DFT results

## In-Zn-O in the amorphous phase (In:Zn at. ratio 5:1), O atom (bonded to 3 In; 3.75 Å from the defect) at an O vacancy (charge 0; the missing O was bonded to 2 In and 2 Zn; nearest metals In at 1.6 Å, Zn at 1.9 Å, In at 2.2 Å, Zn at 2.7 Å and In at 3.8 Å)
HSE06 on r2SCAN geometries results
remark: such values missed their lab check; a learned potential made the glass; it may ionize in a larger cell
C_Q (e²qQ/h) of ¹⁷O: 3.22 MHz

## HfCp(NMe2)3 adsorbed on θ-TaN(0001), with a full layer of NH in the places of the next N, coverage 1.12 per nm², intact
r2SCAN+rVV10 results
remark: an idealized termination
deformation energy of the substrate: 0.03 eV
adsorbate preparation energy: 0.08 eV
interaction energy of the deformed adsorbate and surface: -1.00 eV
adsorption energy contribution from nonlocal vdW correlation: -0.84 eV

## F at the Cu Σ11 (332) symmetric tilt GB with [1-10] tilt axis (fcc), one solute atom per 1.20 nm²
r²SCAN results
remark: this method missed its lab check
ΔE_seg for the most stable segregation site, bulk Cu substitutional reference (negative = attractive): -0.84 eV

## amorphous In-Ga-Zn oxide (In:Ga:Zn = 1:2:1), metal atom (of those within 4 Å) whose 1s level changes most at an O vacancy (charge +2)
HSE06 ΔSCF on r2SCAN geometries results
remark: not checked against measurements; a learned potential made the glass; without the cell's charged background, about 0.2 eV higher per unit of positive charge; some sites aren't minima in HSE06; some sites include a lasting rearrangement of the glass
minimum In 3d core-level binding-energy shift over 6 In sites (relative to the In mean in the defect-free film): -0.15 eV
In 3d binding energy minus its mean over In atoms in the defect-free film, highest of 6 sites where the atom in question is In: 1.14 eV